Simulation summary

compound; space group; method; static dielectric constant
orthorhombic BCr3O6; Pnma, no. 62; r²SCAN+U and HSE06; 8.8